First-principles data

- single Au adatom on Ag(111) with both in-plane lattice constants reduced by 1.5%: r2SCAN+rVV10 (remark: not checked against measurements) activation energy for adatom hopping along the easiest direction 0.070 eV
- single F atom adsorbed on Pt(111): DFT (PBEsol) (remark: the same calculation in r2SCAN+rVV10 missed its lab check on barriers) activation energy for adatom hopping along the easiest direction 0.195 eV
- single tin adatom on a bare GaN(10-10) surface: r2SCAN+rVV10 (remark: this method missed its lab check on barriers) activation energy for adatom hopping along the easiest direction 0.418 eV
- single Ag adatom on Cu(111) with both in-plane lattice constants reduced by 3%: DFT (PBEsol) (remark: not checked against measurements) activation energy for adatom hopping along the easiest direction 0.030 eV
- a single Ge adatom on monolayer 1T-HfS2: r2SCAN+rVV10 (remark: this method missed its lab check on barriers; may depend on the cell and k-mesh) activation energy for adatom hopping along the easiest direction 0.478 eV
- single Zr atom adsorbed on Zn(0001): RPBE (remark: the same calculation in r2SCAN+rVV10 missed its lab check on barriers) activation energy for adatom hopping along the easiest direction 0.885 eV
- single Co adatom on Ir-substituted Ta(110) (Ir in 1/4 of the top layer): r2SCAN+rVV10 (remark: not checked against measurements; the added element's arrangement is assumed) activation energy for adatom hopping along the easiest direction 0.853 eV, activation energy for adatom exchange with a surface atom 1.000 eV
- a single B adatom on Al(111): r2SCAN+rVV10 (remark: this method missed its lab check on barriers; the adatom is metastable, as it's lower once it enters or rearranges the surface; it may sink or react before it hops) activation energy for adatom hopping along the easiest direction 0.346 eV
- single Au adatom on bare W-terminated WC(0001): r2SCAN+rVV10 (remark: this method missed its lab check on barriers) activation energy for adatom hopping along the easiest direction 0.312 eV
- single Ta atom adsorbed on Re(0001): RPBE (remark: the same calculation in r2SCAN+rVV10 missed its lab check on barriers) activation energy for adatom hopping along the easiest direction 0.234 eV
- a single Cu adatom on monolayer WS2 under 1.5% of biaxial tension: rev-vdW-DF2 (remark: the same calculation in r2SCAN+rVV10 missed its lab check on barriers) activation energy for adatom hopping along the easiest direction 0.170 eV
- single W adatom on Au(111) with both in-plane lattice constants reduced by 1.5%: r2SCAN+rVV10 (remark: not checked against measurements; the adatom is metastable, as it's lower once it enters or rearranges the surface) activation energy for adatom hopping along the easiest direction 0.062 eV, activation energy for adatom exchange with a surface atom 0.294 eV